{"compound": "La10S19", "space_group": "P42/n", "method": "DFT-HSE06", "electronic contribution to the dielectric constant": 6.85, "refractive index": 2.62, "optical birefringence": 0.093, "below-gap reflectance": 0.200, "electronic polarizability volume [Å³ per formula unit]": 109}